Computed values

Q: What does PBE give for Sr2HfRuO6 (C2/m, no. 12)?
A: The formation enthalpy is -2.61 eV per atom.